First-principles data

Compound  Symmetry  Theory  Remark  Change in relaxed volume from rev-vdW-DF2's [%]
bcc tungsten  -  optB88-vdW  -  1.1
ruthenium dioxide  P4_2/mnm, tetragonal  r2SCAN+rVV10  open d shells are described poorly without a U  -1.7
alpha-Zr  P63/mmc  optB88-vdW  -  0.8